DFT results

HSE06 hybrid DFT gives BaBrI3 (space group Cm, #8) a calculated Eg^dir of 2.62 eV.